Compound & Symmetry & Functional & Color coordinate L* & a* & Color parameter b* & C* value in CIELAB color space \\
\hline
ordered CaMg$_{0.5}$Zn$_{1.5}$Sn$_{2}$ & P$\bar{4}$m2 & r²SCAN & 79 & -3 & -4 & 5 \\
BaAg$_{2}$Al$_{5}$ & Immm & r²SCAN & 84 & -2 & 1 & 2 \\
CrB-type MoB & - & r²SCAN & 80 & 2 & 4 & 5 \\
La3Cu6Ga5 & Immm & r²SCAN & 79 & 0.00 & 1 & 1 \\
SrPd$_{6}$Sn$_{4}$ & P$\bar{6}$m2 & r²SCAN & 77 & 0.00 & 1 & 1 \\
LaNiIn4 & Pmma & r²SCAN & 81 & 2 & 1 & 3 \\
Zr$_{8}$O$_{3}$N & C2/m & r²SCAN & 76 & 0.00 & 5 & 5 \\
TiVC & Pnma & r²SCAN & 75 & 0.00 & 0.00 & 1 \\